orthorhombic TiMnO4 [Cmmm, no. 65]
functional: revPBE
remark: doubtful: it includes the strain energy of another functional's geometry
formation energy: -2.13 eV/atom

hexagonal SbBN2 [P-6m2, no. 187]
functional: rev-vdW-DF2
formation energy: 1.07 eV/atom

orthorhombic CsTmCrO4 [Imm2, no. 44]
functional: PBE+U
formation energy: -2.64 eV/atom

Dy2V12Co5 [R-3m]
functional: GGA-PBE
formation energy: 0.08 eV/atom

monoclinic Mg2GeSiO6 [Cc, no. 9]
functional: SevenNet-0 (machine-learned potential)
formation energy: -2.50 eV/atom

tetragonal SbO2 [I4_1/amd, no. 141]
functional: LAK
formation energy: -1.32 eV/atom
measured: Sb2O4 (orthorhombic, Pna21): formation enthalpy -908 kJ/mol

orthorhombic ordered Zr0.75Ti0.25Se2 [Pmm2, no. 25]
functional: SCAN
remark: doubtful: it includes the strain energy of another functional's geometry
formation energy: -1.12 eV/atom

monoclinic Ga2Al2SnO8 [C2/m, no. 12]
functional: GGA-PBEsol
formation energy: -2.30 eV/atom

trigonal Ca3O2Se [P-3m1, no. 164]
functional: r²SCAN
formation energy: -2.74 eV/atom

tetragonal Ru7Co [P4/mmm, no. 123]
functional: MACE-MPA-0 (machine-learned potential)
formation energy: 0.14 eV/atom

monoclinic ordered InP0.25Sb0.75 [Cm, no. 8]
functional: GGA-PBE
remark: doubtful: it includes the strain energy of another functional's geometry
formation energy: -0.11 eV/atom

BeAl [Pm-3m]
functional: DFT-LDA
formation energy: 0.31 eV/atom

trigonal WHf3Se2Te6 [P3m1, no. 156]
functional: r2SCAN+rVV10
remark: doubtful: it includes the strain energy of another functional's geometry
formation energy: -0.69 eV/atom

WC [P63mc]
functional: PET-OMat-S (machine-learned potential)
formation energy: 0.48 eV/atom
measured: WC (P-6m2): formation enthalpy -40.2 kJ/mol (298 K)

tetragonal EuPt2S3 [P4_12_12, no. 92]
functional: PBE+U
formation energy: -1.16 eV/atom

orthorhombic ordered Zr0.5Ti0.5C [Pmmn, no. 59]
functional: PET-OMat-S (machine-learned potential)
formation energy: -0.83 eV/atom

CsInZr2O6 [P4/mmm]
functional: r²SCAN
remark: doubtful: it includes the strain energy of another functional's geometry
formation energy: -2.62 eV/atom

trigonal Hf2ZrVSe8 [P-3m1, no. 164]
functional: RPBE
remark: doubtful: it includes the strain energy of another functional's geometry
formation energy: -1.15 eV/atom

ScBi2GaO6 [R3]
functional: GGA-PBEsol
remark: doubtful: it includes the strain energy of another functional's geometry
formation energy: -2.03 eV/atom

orthorhombic TaWN2 [Pmm2, no. 25]
functional: RPBE
formation energy: -0.46 eV/atom

orthorhombic ordered Si0.5Ge0.5 [Imm2, no. 44]
functional: DFT-LDA
formation energy: 0.02 eV/atom

Sc2InAlN4 [C2/m]
functional: GGA-PBE
formation energy: -1.08 eV/atom

LiAlC [P63/mmc]
functional: GGA-PBE
formation energy: 0.02 eV/atom

trigonal GaNbC2 [P3m1, no. 156]
functional: PET-OMAD-S (machine-learned potential)
formation energy: 0.41 eV/atom